{"formula": "parallel bilayer of WSi2N4 in AbBcBbA AbBcBbA stacking", "case": "ε_xx = ε_yy = +2%, atomic planes listed from the bottom, A/B/C for anions and a/b/c for cations", "xc": "optB86b-vdW", "remark": "not checked against measurements", "E_rel vs. AbBcBbA BcCaCcB stacking [meV per unit cell]": 66.95, "spacing of the atomic planes bounding the van der Waals gap [angstrom]": 3.500}
{"formula": "a-Ga-Zn-O (cation ratio Ga:Zn = 1:2)", "case": "Zn atom (bonded to 4 O; 3.43 Å from the defect) at interstitial H (charge +1; as a hydroxyl; nearest metals Zn at 2.2 Å, Ga at 2.5 Å, Zn at 2.5 Å, Zn at 2.9 Å and Ga at 3.0 Å)", "xc": "r²SCAN", "remark": "such values missed their lab check; a learned potential made the glass", "⁶⁷Zn quadrupole coupling constant (C_Q) [MHz]": 29.1, "electric-field-gradient (EFG) asymmetry η": 0.64}
{"formula": "polar orthorhombic (Pca21) Hf0.5Zr0.5O2 with Ca on 6.25% of the cation sites and compensating vacancies on 3.12% of the O sites", "case": "(111) thin film, in-plane biaxial strain 0%, one Hf15Zr15Ca2O62 quasirandom supercell, homogeneous ferroelectric switching along the Pbcm path in which O²⁻ penetrates the cation planes", "xc": "r2SCAN+rVV10", "remark": "not checked against measurements", "energy barrier for polarization reversal [meV per formula unit]": 144.4, "energy difference between the reversed and initial states at fixed dopant positions [meV per formula unit]": 1.3, "½ΔP on switching, c-axis component [μC/cm2]": 64.2, "spontaneous polarization P_s perpendicular to the film plane [μC/cm2]": 37.2}
{"formula": "bilayer of HfSSe (Se-Hf-S from the bottom) on HfSSe (S-Hf-Se from the bottom) in AbC AbC stacking", "case": "site letters run upward through the stack, cations lowercase and anions uppercase", "xc": "optB86b-vdW", "remark": "not checked against measurements; sensitive to the choice of valence shells", "spacing of the atomic planes bounding the van der Waals gap [angstrom]": 3.029}
{"formula": "C", "sg": "Fd-3m", "case": "B on C's site next to B on C's site, charge 0, D3d symmetry, atom: the other of the defect's two B, with 3 C and 1 B as neighbours", "xc": "r²SCAN", "Einstein frequency along the stiffest axis (all other atoms fixed) [1/cm]": 1043, "ν̃_E (intermediate-stiffness axis, all other atoms fixed) [1/cm]": 1031, "ν̃_E (softest axis, all other atoms fixed) [1/cm]": 645}
{"formula": "monoclinic HfO2", "sg": "P2_1/c, no. 14", "case": "W_Hf–Y_Hf complex, charge -1, spin 1, about C1 symmetry, nucleus: Hf with 7 O at 2.00 to 2.29 Å, 3.4 Å from the atom with the most spin", "xc": "PBEsol on HSE06 geometries", "net unpaired spin inside the atomic Voronoi polyhedron [electrons]": 0.020}
{"formula": "Be-substituted AlP (F-43m, 3.12% Be occupancy on the Al site, 7.6×10²⁰ cm⁻³)", "case": "periodic neutral impurities, r2SCAN lattice of the undoped host, spin-orbit coupling neglected", "xc": "LAK on r2SCAN geometries", "remark": "not checked against measurements", "E_V − E_F (undoped host with the same number of holes in jellium) [eV]": 0.128}
{"formula": "F_O in amorphous In-Ga oxide (In:Ga = 1:5)", "case": "site mean", "xc": "HSE06 (relaxed in HSE06)", "remark": "a learned potential made the glass; not checked against measurements; a lower hop is often missed; one hop doesn't show how mobile it is", "minimum F jump barrier, charge state +1 [eV]": 1.40}
{"formula": "β-Ga2O3", "case": "Sn_Ga–O_i complex, charge 0, spin 1/2, on the Ga site with 6 O at a mean 2.00 Å, about C1 symmetry, nucleus: Ga with 6 O at 1.86 to 2.20 Å, 3.37 Å from the atom with the most spin", "xc": "HSE", "remark": "this charge is never the stable one", "⁶⁹Ga quadrupole coupling constant [MHz]": -24.9, "EFG asymmetry (V_xx − V_yy)/V_zz": 0.44, "net unpaired spin inside the atomic Voronoi polyhedron [electrons]": -0.002, "spin-up minus spin-down s occupation in the atom's PAW sphere [electrons]": -0.002, "net p-electron spin within the atom's projector augmented-wave sphere [electrons]": -0.001, "d-orbital spin population in the atom's PAW sphere [electrons]": 0.001}
{"formula": "a-Ga-Zn-O (cation ratio Ga:Zn = 5:1)", "case": "Ga atom (neighbours O at 1.88, 1.92, 1.93 and 1.98 Å; H at 1.66 Å; nearest metal Ga at 2.80 Å; 1.66 Å from the defect) at interstitial H (charge -1; as H on metal; nearest metals Ga at 1.7 Å, Ga at 1.9 Å, Ga at 2.7 Å, Ga at 3.3 Å and Ga at 3.4 Å)", "xc": "r2SCAN ΔSCF", "remark": "not checked against measurements; a learned potential made the glass; usually not the lowest form at this charge; without the cell's charged background, about 0.2 eV higher per unit of positive charge", "Ga 2p core-level binding energy shift relative to the Ga average in the defect-free film [eV]": -0.31}
{"formula": "uncovered (0001) face of cobalt", "case": "surface Co atom (bonded to 9 Co, and to 2 C and Co of the adsorbate; 0.2 Å above the adsorbate-free surface's top heavy atom; one of 2 alike) beside intact adsorbed CoCp2, areal coverage of 1.19 per square nanometer", "xc": "r2SCAN on r2SCAN+rVV10 geometries", "remark": "partly dissociated, with a bond stretched by over 18%; at best metastable, as a reacted form is lower", "ground-state Bader charge of Co [e]": 0.13, "q_Bader(Co) with the core hole (hole charge included) [e]": 0.02, "ground-state μ_spin(Co) [μ_B]": 1.77, "local spin moment of Co in the presence of the core hole [μ_B]": 0.47}
{"formula": "amorphous InGaZnO_x (In/Ga/Zn molar ratio 1/2/1)", "case": "H atom (neighbours In at 1.79 Å (which has 5 O), Ga at 2.02 Å (5 O), Zn at 2.04 Å (4 O); nearest O at 2.37 and 2.41 Å) at an O vacancy with one H 3.8 Å away (charge 0; as H on metal; the missing O was bonded to 1 In and 2 Ga; the metals nearest to the vacant site are In at 1.5 Å, Ga at 1.8 Å, Zn at 2.3 Å, Ga at 2.8 Å and Zn at 3.7 Å)", "xc": "r²SCAN", "remark": "a learned potential made the glass; this form is never the stable one in HSE06", "s-like net spin within the atom's PAW radius [electrons]": 0.006}